Computed values

amorphous SiO2 with an OH coverage of 4.1 nm⁻², etch step (*O)3Si(OH) + HF(g) + MeOH(g) → (*O)3SiF + CH3OH(g) + H2O(g) (HF replacing OH, with MeOH as the proton's relay), at a site where one Si atom starts bonded to O at 1.59, O at 1.61, O at 1.64, O at 1.65 Å, 1.45 nm² cell | ωB97M-V//r²SCAN+rVV10 (remark: r2SCAN+rVV10 missed its lab check on barriers; one patch of a glass that a learned potential made; one site of one small amorphous model; the surface is metastable, as it has a lower form) | forward activation barrier starting from the adsorbed reactant: 0.91 eV | transition state energy with respect to the separated reactants: -0.42 eV | reverse activation barrier relative to the adsorbed products: 0.50 eV
amorphous WO3 with 4.1 OH/nm² (model of the native oxide on W), reaction Ru(cymene)(chd) → Ru(cymene)* + chd (Ru(cymene)(chd) = (1,3-cyclohexadiene)(p-cymene)ruthenium), 1.46 nm² cell | r²SCAN+rVV10 (remark: this method missed its lab check on barriers; a lower path may exist; an electron probably moves on adsorption; from a constrained structure, not a true saddle; one patch of a glass that a learned potential made; the adsorbed molecule is an ion) | E_TS − E_IS, with the adsorbed state as initial state (IS): 2.02 eV